PBE gives rhombohedral Ba2LaRuS6 (barium lanthanum ruthenium sulfide) (space group R-3) (at 1.5 GPa) an a-axis length of 7.284 Å, a lattice constant c of 16.65 Å, a crystallographic density Dx of 4.603 g/cc, a mean nearest-neighbor separation of 2.568 Å and an avg. 1NN shell distance (S site) of 2.368 Å.
PBEsol predicts that monoclinic Ge9C (space group Cm) has an a-axis length of 12.77 Å, a cell parameter along the b axis of 3.864 Å, a lattice constant c of 9.472 Å, a crystallographic density Dx of 5.429 g/cc, a mean nearest-neighbor separation of 2.279 Å and a lattice angle β of the conventional cell of 119.4 °.